Task: estimate the PBEsol on r2SCAN+rVV10 geometries result for a freestanding (110)-oriented tetragonal Hf0.5Zr0.5O2 (P42/nmc) thin film with a thickness of 6 cation layers (indices based on a 3.6 × 3.6 × 5.2 Å unit cell, layered Hf/Zr ordering, 2 adsorbed HCl per face, 26 Å² surface cell) (remark: not checked against measurements; the bare film is only metastable; it may have no barrier to the lower form; only metastable).
Answer: E_ads per HCl on the clean slab (negative if exothermic) -1.547 eV

Q: What does LDA on r2SCAN+rVV10 geometries give for a substrate-free HfO2 film 5 cation layers thick, cut parallel to the (111) plane of the non-polar Pbcn crystal (reference cell for hkl: 4.9 × 5.7 × 5.2 Å, O → NH substitutions per face: 2 per 48 Å²) (remark: not checked against measurements; the bare film is only metastable; it may have no barrier to the lower form; only metastable)?
A: The substitution energy relative to the clean slab, per O replaced by NH, with NH3 as reactant and H2O as by-product (negative if exothermic) is 0.932 eV.

Task: estimate the PBEsol on r2SCAN+rVV10 geometries result for a freestanding (001)-oriented tetragonal ZrO2 (P42/nmc) thin film with a thickness of 6 cation layers (reference cell for hkl: 3.6 × 3.6 × 5.2 Å, adsorbate loading per face: 2 HF per 26 Å²) (remark: not checked against measurements; the bare film is only metastable; it may have no barrier to the lower form; only metastable).
Answer: E_ads per HF on the clean slab (negative if exothermic) -1.523 eV